Relaxed structures from a DFT study of a free-standing (001) film of 3 cation layers cut from polar orthorhombic (Pca21) HfO2; polar axis c, 1×2 cell, with 1 × (O²⁻ added on the positive face and O²⁻ taken off on the negative face) per 52 Å² cell

They can include metastable forms, forms that only their symmetry keeps from distorting, and reference structures, such as a clean host or a free molecule. Many lattices were held, and may come from another functional. Learned potentials proposed many of the starting structures, and made any amorphous part.

A film (12 Hf and 24 O atoms), relaxed in r2SCAN+rVV10:
36
Lattice="5.0147 0 0 0 10.4495 0 0 0 21.5" pbc="T T F"
O 2.334 6.366 6.994
O 0.133 8.552 7.467
O 4.387 0.821 7.64
O 0.728 3.321 7.629
Hf 3.585 7.435 8.143
Hf 1.375 5.149 8.245
Hf 0.932 10.166 8.186
Hf 4.086 2.624 8.373
O 4.498 5.66 8.391
O 2.574 9.104 9.065
O 2.248 1.321 9.421
O 2.785 3.932 9.367
O 2.187 6.558 9.506
O 0.249 9.771 9.947
O 4.703 2.096 10.125
O 4.5 7.352 10.211
O 0.607 4.572 10.464
Hf 3.542 0.182 10.559
Hf 1.295 8.039 10.646
Hf 3.819 5.454 10.654
Hf 1.567 2.799 10.836
O 2.653 9.225 11.736
O 2.325 6.676 11.845
O 4.98 0.66 12.025
O 2.91 4.02 11.978
O 2.519 1.329 12.208
O 4.699 6.007 12.591
O 0.328 8.539 12.724
O 0.62 3.285 12.818
Hf 1.46 5.217 12.969
Hf 4.258 1.98 13.228
Hf 3.481 7.674 13.236
Hf 1.363 10.151 13.332
O 2.473 6.204 14.302
O 2.786 9.208 14.317
O 0.285 0.961 14.506
